r²SCAN predicts that MnReGe2 (P2_1/m, monoclinic) has a net spin moment of 0.00 μB per atom.
r²SCAN+rVV10 gives Cs2S2 (Immm, orthorhombic) a net spin moment of 0.00 μB per atom.
r²SCAN+rVV10 gives TaSc2FeS6 (P-31m, trigonal) a net spin moment of 0.00 μB per atom.
r²SCAN+rVV10 predicts that Zr2As2Te (P2_1/m, monoclinic) has a net spin moment of 0.00 μB per atom.
r²SCAN gives Mg3La2N4 (P2_1/c, monoclinic) a net spin moment of 0.00 μB per atom.
r²SCAN predicts that Cu3Ni3Te (Amm2, orthorhombic) (remark: the magnetic order is undecided) has a net spin moment of 0.08 μB per atom.
r²SCAN predicts that VSr2O4F (I4_1/amd, tetragonal) has a net spin moment of 0.00 μB per atom.
r²SCAN predicts that SrMo2O6 (Pbcn) (remark: the magnetic order is undecided) has a net spin moment of 0.22 μB per atom.
PBEsol predicts that FeRhIn6 (Pmn21) has a net spin moment of 0.12 μB per atom.
r²SCAN gives InTiSrSi2 (Pmn2_1, orthorhombic) a net spin moment of 0.00 μB per atom.
r²SCAN+rVV10 predicts that tetragonal FeS has a net spin moment of 0.00 μB per atom.
r²SCAN+U gives PdNiBa2O5 (P-1, triclinic) a net spin moment of 0.00 μB per atom.
r²SCAN predicts that AuAl5Si4 (P3) has a net spin moment of 0.00 μB per atom.
r²SCAN gives Ni4Co3 (Immm, orthorhombic) a net spin moment of 1.21 μB per atom.
r²SCAN predicts that La2Ca2O5 (P-1, triclinic) has a net spin moment of 0.00 μB per atom.
r²SCAN gives CuGaAl2PN5 (P1) a net spin moment of 0.00 μB per atom.
optB86b-vdW predicts that PdSe2I6 (P-1, triclinic) has a net spin moment of 0.00 μB per atom.
r²SCAN gives AlIrO6H6 (P2_1, monoclinic) a net spin moment of 0.00 μB per atom.
r²SCAN+U gives Fe2Zn5O8 (R3m, rhombohedral) a net spin moment of 0.00 μB per atom.
r²SCAN predicts that MoHf (Pm-3m, cubic) has a net spin moment of 0.00 μB per atom.
r²SCAN gives GaCuBaP2 (Pnma, orthorhombic) a net spin moment of 0.00 μB per atom.
r²SCAN+rVV10 predicts that BaGe2 (P-3m1, trigonal) has a net spin moment of 0.00 μB per atom.
HSE06 predicts that layered MoLiO2 (R-3m, rhombohedral) has a net spin moment of 0.00 μB per atom.
r²SCAN predicts that Ag2SiO5 (P4/mmm) has a net spin moment of 0.22 μB per atom.
r²SCAN predicts that Au5Ru3 (Pmmn, orthorhombic) has a net spin moment of 0.00 μB per atom.
r²SCAN predicts that In7Si (Im-3m, cubic) has a net spin moment of 0.00 μB per atom.
r²SCAN gives CrAg2Si (F-43m, cubic) (remark: the magnetic order is undecided) a net spin moment of 0.93 μB per atom.
r²SCAN predicts that YFeZnGe2 (P3m1) has a net spin moment of 0.00 μB per atom.
r²SCAN+U predicts that CuCoScF7 (P-1) has a net spin moment of 0.00 μB per atom.
r²SCAN+U predicts that Mn2TiTcO6 (Pc) has a net spin moment of 0.00 μB per atom.
r²SCAN gives NbCuLi2S4 (I-4, tetragonal) a net spin moment of 0.00 μB per atom.
r²SCAN gives CrTiGe (I4/mmm, tetragonal) a net spin moment of 0.00 μB per atom.